Simulation summary

Q: What does HSE06 give for K2Li2SeTe (space group P4mm, #99) (-2.4% [110] uniaxial strain)?
A: The computed E_gap is 3.21 eV.

Q: What does PBEsol give for Mg3Zn2HgS6 (space group P3m1)?
A: The E_form is -1.00 eV/atom.